F6In3Sc (space group No. 69) / r²SCAN / electrons per atom (filled shells, F 2p): 5.6 / band centre from the valence band top (filled shells, F 2p): -4.16 eV